DFT results

GGA-PBEsol run on Be3Cd2S3Se2 (Imm2) finished: electron effective mass = 0.21 electron masses
r2SCAN+rVV10 run on Cd2Pb3S2Se3 (R3m) finished: electron effective mass = 0.21 electron masses
r2SCAN+D3(BJ) run on MgO6P2 (C2/m) finished: electron effective mass = 0.47 electron masses
optB86b-vdW run on LiN9Na2 (C2/m) finished: electron effective mass = 1.57 electron masses
r²SCAN run on RbZnLuBr6 (P312) finished: electron effective mass = 0.63 electron masses
HSE run on kesterite Ag2SnTe4Zn finished: electron effective mass = 0.09 electron masses
optB86b-vdW run on O5Sb2Zr (Cmc2_1) finished: electron effective mass = 0.72 electron masses
SG4 run on AlCa2O6Ta (Fm-3m) finished: electron effective mass = 0.73 electron masses
TASK run on I4K2RbTl (P2/m) finished: electron effective mass = 0.79 electron masses
rSCAN run on CsRbCaF4 (I4mm) finished: electron effective mass = 0.50 electron masses
DFT-LDA run on ordered Sn0.5Ge0.25Si0.25O2 (Cmmm) finished: electron effective mass = 0.25 electron masses
r²SCAN run on AgBrHI (Pm) finished: electron effective mass = 0.40 electron masses
r²SCAN run on ordered Rb0.5Na0.5LiSe (P4mm) finished: electron effective mass = 0.31 electron masses
MS0 run on Sn2TeS6 (P-31m) finished: electron effective mass = 0.62 electron masses
DFT-LDA run on BiP3S6 (P2_1/m) finished: electron effective mass = 0.37 electron masses
TASK run on NaSnH (P21/m) finished: electron effective mass = 0.14 electron masses